Computed values

crystal; space group; method; density of states at the Fermi level [per eV per atom]
LaScB12; #123; r²SCAN; 0.14